Simulation summary

At the AM05 level, Ru3AlNi2 (P3m1) shows a volume of 12.5 Å³ per atom.
At the HSE03+SOC level, tetragonal PtCdAgZn (P4mm) (remark: doubtful: it relaxed to a cell whose proportions differ from the given one's by over 8%) shows a volume of 17.1 Å³ per atom.